We ran HSE06 on CaMg [Cmmm, #65] (remark: doubtful: it includes the strain energy of another functional's geometry) and found that its enthalpy of mixing ΔH_mix with respect to pure P63/mmc magnesium and P63/mmc calcium is -75.58 meV atom⁻¹.